{"formula": "orthorhombic LiFePO4", "sg": "Cmcm", "case": "element: Fe", "xc": "r2SCAN+U+V (U and V by linear response)", "r2SCAN+U+V max. site moment [μB]": 3.49}
{"formula": "Li2Mn3O2F4", "sg": "P-4m2", "case": "element: Mn", "xc": "r2SCAN+U+V (U and V by linear response)", "r2SCAN+U+V max. site moment [μB]": 4.10}
{"formula": "tetragonal Cs2MgMnF6", "sg": "P4/mmm", "case": "element: Mn", "xc": "r2SCAN+U+V (U and V by linear response)", "r2SCAN+U+V max. site moment [μB]": 4.29}
{"formula": "LiScTe2", "sg": "P-3m1", "case": "element: Sc", "xc": "r2SCAN+U+V (U and V by linear response)", "r2SCAN+U+V max. site moment [μB]": 0.00}